DFT results

adlayer of dmbd on Al-terminated RuAl(100), 1.07 nm² cell, dmbd: 2,3-dimethylbutadiene
functional: rev-vdW-DF2
remark: not checked against measurements
coverage-averaged adsorption energy at 0.9/nm², per adsorbate, negative when stable: -2.01 eV
coverage-averaged adsorption energy at 1.9/nm², per adsorbate, negative when stable: -1.80 eV
coverage-averaged adsorption energy at 2.8/nm², per adsorbate, negative when stable: -1.58 eV

Al(CH3)3I(ads) → Al(CH3)3(ads) + I(ads) on the Mo(111) surface
functional: rev-vdW-DF2
remark: this method puts whole depositions too far uphill
reaction energy with each species adsorbed separately: -2.16 eV